1. gas-phase abstraction MoH2(EtCp)2 + CH3 → MoH2(cyclo[C(CHCH3)CHCHCHCH])(EtCp) + CH4: transition-state theory with Eckart tunneling on PBE0-D3(BJ)//ωB97X-D3(BJ) (remark: not checked against measurements) decadic logarithm of the reaction rate constant in cm³ per molecule per second at 100 °C in the high-pressure limit -16.1, decadic logarithm of the reaction rate constant in cm³ per molecule per second at 200 °C in the high-pressure limit -15.6, decadic logarithm of the reaction rate constant in cm³ per molecule per second at 300 °C in the high-pressure limit -15.2, decadic logarithm of the reaction rate constant in cm³ per molecule per second at 400 °C in the high-pressure limit -14.9
2. gas-phase protolysis SiCl(CH3)3 + CH3C(O)OH → Si(CH3)3(OC(CH3)(O)) + HCl: transition-state theory with Eckart tunneling on PBE0-D3(BJ)//ωB97X-D3(BJ) (remark: the same calculation in ωB97M-V missed its lab check on rates) decadic logarithm of the reaction rate constant in cm³ per molecule per second at 100 °C in the high-pressure limit -27.8, decadic logarithm of the reaction rate constant in cm³ per molecule per second at 200 °C in the high-pressure limit -25.2, decadic logarithm of the reaction rate constant in cm³ per molecule per second at 300 °C in the high-pressure limit -23.4, decadic logarithm of the reaction rate constant in cm³ per molecule per second at 400 °C in the high-pressure limit -22.2
3. gas-phase reaction CrO₂Cl₂ + H₂O₂ → CrO₂(OOH)Cl + HCl: transition-state theory with Eckart tunneling on r2SCAN-D4//ωB97X-D3(BJ) (remark: the same calculation in ωB97M-V missed its lab check on rates) decadic logarithm of the reaction rate constant in cm³ per molecule per second at 100 °C in the high-pressure limit -22.0, decadic logarithm of the reaction rate constant in cm³ per molecule per second at 200 °C in the high-pressure limit -20.5, decadic logarithm of the reaction rate constant in cm³ per molecule per second at 300 °C in the high-pressure limit -19.4, decadic logarithm of the reaction rate constant in cm³ per molecule per second at 400 °C in the high-pressure limit -18.7
4. gas-phase ligand exchange between SiF₄ and TiCl₄ to form SiClF₃ and TiCl₃F: transition-state theory with Eckart tunneling on CCSD(T)//ωB97X-D3(BJ) (remark: not checked against measurements; its basis overbinds saddles with such heavy atoms, so the barrier is probably too low) decadic logarithm of the reaction rate constant in cm³ per molecule per second at 100 °C in the high-pressure limit -29.0, decadic logarithm of the reaction rate constant in cm³ per molecule per second at 200 °C in the high-pressure limit -25.8, decadic logarithm of the reaction rate constant in cm³ per molecule per second at 300 °C in the high-pressure limit -23.7, decadic logarithm of the reaction rate constant in cm³ per molecule per second at 400 °C in the high-pressure limit -22.2
5. gas-phase ligand exchange between Co(CH₂CHCH₂)(CO)₃ and Al(C₂H₅)₃ to form Co(C₂H₅)(CO)₃ and Al(CH₂CHCH₂)(C₂H₅)₂: transition-state theory with Eckart tunneling on PBE0-D3(BJ)//ωB97X-D3(BJ) (remark: not checked against measurements; a lower saddle may exist) decadic logarithm of the reaction rate constant in cm³ per molecule per second at 100 °C in the high-pressure limit -24.6, decadic logarithm of the reaction rate constant in cm³ per molecule per second at 200 °C in the high-pressure limit -22.9, decadic logarithm of the reaction rate constant in cm³ per molecule per second at 300 °C in the high-pressure limit -21.7, decadic logarithm of the reaction rate constant in cm³ per molecule per second at 400 °C in the high-pressure limit -20.9
6. the gas-phase ligand exchange W((CH3)3CN)2(N(CH3)2)2 + SiH2Cl2 → W((CH3)3CN)2(N(CH3)2)Cl + SiH2ClN(CH3)2: transition-state theory with Eckart tunneling on r2SCAN-D4//ωB97X-D3(BJ) (remark: not checked against measurements; overstated, as the saddle lies below the reactants) decadic logarithm of the reaction rate constant in cm³ per molecule per second at 100 °C in the high-pressure limit -19.7, decadic logarithm of the reaction rate constant in cm³ per molecule per second at 200 °C in the high-pressure limit -19.2, decadic logarithm of the reaction rate constant in cm³ per molecule per second at 300 °C in the high-pressure limit -18.8, decadic logarithm of the reaction rate constant in cm³ per molecule per second at 400 °C in the high-pressure limit -18.5
7. gas-phase ligand exchange between HfF₄ and BBr₃ to form HfBrF₃ and BBr₂F: transition-state theory with Eckart tunneling on PBE0-D3(BJ)//ωB97X-D3(BJ) (remark: not checked against measurements; part of the path wasn't followed, so the barrier may be higher; overstated, as the saddle lies below the reactants) decadic logarithm of the reaction rate constant in cm³ per molecule per second at 100 °C in the high-pressure limit -13.8, decadic logarithm of the reaction rate constant in cm³ per molecule per second at 200 °C in the high-pressure limit -13.9, decadic logarithm of the reaction rate constant in cm³ per molecule per second at 300 °C in the high-pressure limit -13.9, decadic logarithm of the reaction rate constant in cm³ per molecule per second at 400 °C in the high-pressure limit -13.9
8. silyl-transfer reaction SnCl₄ + Si₂Cl₆ → Sn(SiCl₃)Cl₃ + SiCl₄ in the gas phase: transition-state theory with Eckart tunneling on PBE0-D3(BJ)//ωB97X-D3(BJ) (remark: not checked against measurements) decadic logarithm of the reaction rate constant in cm³ per molecule per second at 100 °C in the high-pressure limit -50.7, decadic logarithm of the reaction rate constant in cm³ per molecule per second at 200 °C in the high-pressure limit -43.2, decadic logarithm of the reaction rate constant in cm³ per molecule per second at 300 °C in the high-pressure limit -38.3, decadic logarithm of the reaction rate constant in cm³ per molecule per second at 400 °C in the high-pressure limit -34.8